Computed values

orthorhombic Sc3ON2 (130) [Immm]; r2SCAN meta-GGA; WF: 1.58 eV
orthorhombic Zr2ScGe3 (010) [Cmcm]; r2SCAN meta-GGA; WF: 4.48 eV
hexagonal Al6Ga2Co (10-12) [P-62m], spin-unpolarized; r2SCAN meta-GGA; WF: 4.23 eV
LiScRh4Ga2 [R-3m], (11-23) surface; r2SCAN meta-GGA; WF: 3.86 eV
hexagonal Mn3V2As3 (10-12) [P63/mcm]; r²SCAN+rVV10; WF: 4.48 eV
monoclinic Sn4In2CuCo (001) [C2/m], spin-unpolarized; r2SCAN meta-GGA; WF: 4.25 eV
orthorhombic ZnBe2Sr3Si3 (101) [Cmcm]; r2SCAN meta-GGA; WF: 3.09 eV
TaFeRu2 [Fm-3m], (110) surface; r2SCAN meta-GGA; WF: 4.70 eV
D8m Mo5Si3 (211); r2SCAN meta-GGA; WF: 4.56 eV
rhombohedral Ga2Ni4Ge5 (11-20) [R-3m], spin-unpolarized; DFT (PBEsol); WF: 4.69 eV
L10 PtCo (201) [P4/mmm]; r2SCAN meta-GGA; WF: 4.79 eV
orthorhombic Al3Cd2Ag4 (010) [Amm2]; r2SCAN meta-GGA; WF: 4.35 eV
monoclinic Hf2NbMo2C4H (010) [C2/m]; DFT (PBEsol); WF: 3.66 eV
CsCl-type PdCa (221) [Pm-3m]; r2SCAN meta-GGA; WF: 3.02 eV
hexagonal Ir3Ni2La (11-21) [P6/mmm], spin-unpolarized; r2SCAN meta-GGA; WF: 4.33 eV
tetragonal Al2Th (103) [I41/amd]; r2SCAN meta-GGA; WF: 4.11 eV
tetragonal PtNiGe (001) [P4/nmm], spin-unpolarized; r2SCAN meta-GGA; WF: 4.65 eV
LiCr4N5 [I4/m], (100) surface; r2SCAN meta-GGA; WF: 4.10 eV
tetragonal HfScSi (001) [P4/nmm]; r2SCAN meta-GGA; WF: 3.20 eV
rhombohedral ThYN2 (10-17) [R-3m]; r²SCAN+rVV10; WF: 2.52 eV
NiRhAl2 [P4/mmm], (110) surface, no spin; r²SCAN+rVV10; WF: 4.89 eV
tetragonal SnGaScCaBaO3 (001) [P4/nmm]; r2SCAN meta-GGA; WF: 1.48 eV
tetragonal In2AgTiZr4 (321) [I4/mcm]; r2SCAN meta-GGA; WF: 3.96 eV
orthorhombic Ni2Ge (100), spin-unpolarized; r2SCAN meta-GGA; WF: 4.80 eV